- monoclinic Br4 Cl2 In1 Rb1 Sn1 (C2, No. 5): HSE06 hole eff. mass (directional harmonic avg.) 4.614 mₑ, maximum zone-centre vibrational frequency of the computational cell 228.4 cm-1
- tetragonal F5 K2 Mo1 O1 (I4mm, No. 107): r2SCAN E$_{form}$ -2.86 eV per atom
- hexagonal Ba1 Ru1 (P6$_3$/mmc, No. 194): HSE06 (remark: doubtful: it includes the strain energy of another functional's geometry) E$_{form}$ 0.43 eV per atom
- tetragonal ordered ZnS$_{0.2}$Te$_{0.8}$ (I$\bar{4}$, No. 82): HSE06 frequency of the lowest Γ-point optical mode (negative values denote imaginary frequencies) 66.55 cm-1
- monoclinic Pt1 S6 Se1 Te1 (Cm, No. 8): HSE06+D3(BJ) calculated E$_{gap}$ 0.82 eV
- tetragonal Ge4 Hf1 Nb2 V4 Zr1 (I4mm, No. 107): PET-OMat-S (machine-learned potential) average volume per atom 16.2 A^3/atom
- orthorhombic As4 B2 Ga1 In1 (Amm2, No. 38): PBEsol frequency of the lowest Γ-point optical mode (negative values denote imaginary frequencies) 40.22 cm-1
- NbWMo4 (Cmmm): HSE06 near-Fermi-level density of states (DOS, window half-width ≈ 0.2 eV) 0.400 states/eV per atom
- tetragonal Na2 O4 P1 Tl1 (I$\bar{4}$2m, No. 121): HSEsol average volume per atom 14.2 A^3/atom
- orthorhombic Cr4 Ni1 (Fmmm, No. 69): HSE06 average volume per atom 11.0 A^3/atom
- tetragonal Ag2 Cd1 Si1 Te4 (I$\bar{4}$2m, No. 121): PBEsol E$_{form}$ -0.12 eV per atom
- HfZrO4 (I-4m2), at 7.5 GPa: PBEsol average volume per atom 13.5 A^3/atom
- orthorhombic ordered In$_{0.5}$Ga$_{0.5}$P (Cmmm, No. 65): SevenNet-l3i5 (machine-learned potential) average volume per atom 25.0 A^3/atom
- Al2Te3 (Cc), at 0.5 GPa: PBEsol ε(0) 11.5
- HgZn3Se2Te2 (R3m), +2% uniaxial strain along [1-100], other dimensions held: r2SCAN+D3(BJ) E$_{strain}$ 2.781 meV atom⁻¹, uniaxial stress (tension positive) 1.643 GPa
- TaPdGeSi (Pmn21): PBEsol (remark: without LO-TO splitting) highest Γ-point phonon frequency 392 cm-1
- In3P2 (R-3m), on the lattice of In3As2: r2SCAN+D3(BJ) calculated E$_{gap}$ 0.00 eV
- Be4SeTe3 (P-4m2): M06 calculated min. direct gap 3.508 eV
- hexagonal ordered LuCl$_{1.5}$I$_{1.5}$ (P$\bar{6}$, No. 174): r2SCAN (remark: doubtful) effective mass of electrons 0.79 mₑ
- tetragonal Al1 In3 Ti6 Zn2 (I4mm, No. 107): r2SCAN+D3(BJ)+SOC average volume per atom 16.9 A^3/atom
- rhombohedral Cd1 Li4 N2 (R$\bar{3}$m, No. 166): LDA calculated min. direct gap 1.622 eV
- tetragonal ordered Ba$_{0.5}$Ca$_{0.5}$O (P4/mmm, No. 123): LDA (remark: doubtful: it includes the strain energy of another functional's geometry) alloy formation enthalpy from the Fm$\bar{3}$m parent compounds BaO and CaO 215.3 meV atom⁻¹
- tetragonal Cu2 Pb1 Se4 Zn1 (I$\bar{4}$2m, No. 121): LDA near-Fermi-level density of states (DOS, window half-width ≈ 0.2 eV) 0.303 states/eV per atom
- orthorhombic Ga1 Pt1 Sc1 Y1 (Amm2, No. 38): r2SCAN ρ$_{calc}$ 7.860 g/cc, average nearest-neighbor distance ⟨d$_{NN}$⟩ 2.803 Å, lattice parameter along the a axis 4.327 Å, lattice constant b 3.617 Å, lattice constant c 10.76 Å, ⟨d$_{NN}$⟩ (Sc site, 7-fold coordination) 2.914 Å
- tetragonal Co4 Mo1 Ti6 W1 (I4/mmm, No. 139): HSE06 frequency of the lowest Γ-point optical mode (negative values denote imaginary frequencies) 103.9 cm-1
- tetragonal Mg5 O6 Zn1 (P4/mmm, No. 123), at 3 GPa: PET-MAD-S 1.6 (machine-learned potential) average volume per atom 9.2 A^3/atom
- monoclinic Au1 O4 Sb1 (C2/c, No. 15): PBEsol ε(0) 8.1
- ZrTiGeS6 (P3m1): rVV10 VRH shear modulus G 24.15 GPa, Hill Young's modulus E$_H$ 60.45 GPa, elastic tensor component C$_{11}$ 131.6 GPa, elastic tensor component C$_{12}$ 35.18 GPa, elastic tensor component C$_{13}$ 13.28 GPa, elastic tensor component C$_{33}$ 41.67 GPa
- orthorhombic ordered AlP$_{0.75}$As$_{0.25}$ (Amm2, No. 38): PBEsol effective mass of electrons 0.30 mₑ
- orthorhombic ordered Ge$_{0.75}$Si$_{0.25}$ (Pmma, No. 51), biaxially strained by -1.5% in the (010) plane: PBEsol (remark: without LO-TO splitting) highest Γ-point phonon frequency 400 cm-1
- monoclinic Br2 Cl1 I3 Rb2 Zr1 (Cm, No. 8): PBEsol Debye temperature Θ$_D$ from the average sound velocity 106.4 K
- CdInGaTe2S2 (P1): TASK effective mass of electrons 0.23 mₑ